formula; case; theory; remark; result
one O atom on free-standing monolayer h-BN with a 21.8° tilt grain boundary of pentagons and heptagons containing B–B bonds; two-sided asymmetry of the relaxed defect, with one side defined as upper; r2SCAN+rVV10; "bonds of the sheet break open; only between two bound sites, not for getting free; leaving the opening costs more"; zero-point correction to the barrier to pass through the sheet from where it lands (from above) 0.00 eV
one Si atom on a suspended h-BN monolayer with a B-centred tetravacancy (the B and its three nearest neighbours removed); -; r2SCAN+rVV10; "bonds of the sheet break open; only between two bound sites, not for getting free; leaving the opening costs more"; zero-point-energy correction to the through-sheet barrier measured from the adsorption minimum -0.01 eV
single N atom on free-standing monolayer 1H-WS₂ with two S vacancies, one per face, as close together as possible; -; r2SCAN+rVV10; "bonds of the sheet break open; only between two bound sites, not for getting free; leaving the opening costs more"; zero-point-energy correction to the through-sheet barrier measured from the adsorption minimum -0.03 eV